AM05 gives Ba₂SrPb₂Nb₄O₁₅ (space group P3m1, no. 156) (remark: doubtful: it includes the strain energy of another functional's geometry) an E_mix (ref. Ba₃Pb₂Nb₄O₁₅ and Sr₃Pb₂Nb₄O₁₅, both P3m1) of -0.467 meV/atom.